Calculated properties

Formula & Space group & System & Functional & Result & measured \\
\hline
CsPt4SiTe2 & No. 123 & - & r2SCAN & shear modulus 23 GPa; Young's modulus 61 GPa & - \\
In2AlN3 & No. 9 & - & r²SCAN+rVV10 & shear modulus 75 GPa; Young's modulus 195 GPa & - \\
BaYScSn2Se & No. 59 & non-spin-polarized & r²SCAN+rVV10 & density 5.71 g/cm³; cohesive energy 4.65 eV/atom; states at Fermi level 0.444 per eV per atom & - \\
BaYS2 (10-14) & No. 166 & - & r2SCAN & surface energy 0.54 J/m2 & - \\
Ba2CuMgO2SeF (001) & No. 129 & - & r²SCAN+rVV10 & semilocal ionisation energy 1.59 eV; semilocal electron affinity -0.31 eV & - \\
K2MoO4 & No. 12 & - & r2SCAN & formation energy -2.28 eV/atom & formation enthalpy = -1498.7 kJ/mol (298 K) \\
NaLiCdSiTe4 (100) & No. 82 & - & r²SCAN+rVV10 & ionization potential 5.63 eV & - \\
Ca2ZrO4 & No. 26 & - & r2SCAN & formation energy -3.44 eV/atom & - \\
TaReO6 & No. 85 & - & HSE06 & computed band gap 2.12 eV & - \\
RbNaTiGeO5 & No. 39 & - & HSE06 & computed least direct gap 4.95 eV; computed band gap with spin-orbit coupling 4.82 eV & - \\
K2MgHfS4 & I-42m & - & r²SCAN+rVV10 & density 3.46 g/cm³; energy above competing phases 101 meV/atom; cohesive energy 4.46 eV/atom & - \\
Mn3N & No. 63 & - & r2SCAN & computed band gap 0.00 eV & - \\
GeB2O4 & Pna21 & - & r2SCAN & density 3.94 g/cm³; energy above competing phases 45 meV/atom; cohesive energy 6.11 eV/atom & - \\
Ru2Pd (0001) & No. 164 & sites: 1 & RPA, on RPBE's structures & adsorption energy of OH in the RPA 0.66 eV & - \\
Na2SrTeI2 & P4/nmm & - & r²SCAN+rVV10 & density 4.11 g/cm³; energy above competing phases 17 meV/atom; cohesive energy 3.24 eV/atom & - \\
PNF2 & Cmc21 & - & r²SCAN+rVV10 & hole self-trapping energy 0.67 eV; depth of the self-trapped hole's level 1.74 eV & - \\